First-principles data

Within DFT-r2SCAN, Sc11Ag4Al9 (Cmmm) is found to have a width of hyperbolic range of 0.00 eV and a mean interband ε2 from 800 to 2500 nm of 35.
orthorhombic intermetallic Ta3Cu (Cmmm, orthorhombic) was studied in DFT-r2SCAN, where its width of hyperbolic range equals 0.00 eV and its mean interband ε2 from 800 to 2500 nm equals 56.
Within DFT-r2SCAN, tetragonal intermetallic Mg5Ag4In (P4/mmm, tetragonal) is found to have a width of hyperbolic range of 0.00 eV and a mean interband ε2 from 800 to 2500 nm of 37.
rhombohedral intermetallic Y3Ir7Zn2 (R-3m, rhombohedral) was studied in DFT-r2SCAN, where its width of hyperbolic range equals 0.00 eV and its mean interband ε2 from 800 to 2500 nm equals 55.
orthorhombic intermetallic Ba3Au4Ga4 (Immm, orthorhombic) was studied in DFT-r2SCAN, where its width of hyperbolic range equals 0.00 eV and its mean interband ε2 from 800 to 2500 nm equals 39.
Within DFT-r2SCAN, hexagonal AuGe (gold germanide) (P63/mmc, hexagonal) is found to have a width of hyperbolic range of 0.00 eV and a mean interband ε2 from 800 to 2500 nm of 37.
Within DFT-r2SCAN, rhombohedral intermetallic SrCa2MgAu4 (R-3m, rhombohedral) is found to have a width of hyperbolic range of 0.00 eV and a mean interband ε2 from 800 to 2500 nm of 40.
orthorhombic intermetallic HfPt2Al3 (Pmc21, orthorhombic) was studied in DFT-r2SCAN, where its width of hyperbolic range equals 0.00 eV and its mean interband ε2 from 800 to 2500 nm equals 48.
Cu2AgZn8 (C2/m) was studied in DFT-r2SCAN, where its width of hyperbolic range equals 0.00 eV and its mean interband ε2 from 800 to 2500 nm equals 29.
monoclinic intermetallic Ga2Al5 (C2/c, monoclinic) was studied in DFT-r2SCAN, where its width of hyperbolic range equals 0.00 eV and its mean interband ε2 from 800 to 2500 nm equals 82.
Within DFT-r2SCAN, Zr3Cu4Zn4 (Immm) is found to have a width of hyperbolic range of 0.00 eV and a mean interband ε2 from 800 to 2500 nm of 46.
Within DFT-r2SCAN, orthorhombic HoNiC2 (holmium nickel carbide) (Amm2, orthorhombic) is found to have a width of hyperbolic range of 0.70 eV and a mean interband ε2 from 800 to 2500 nm of 6.2.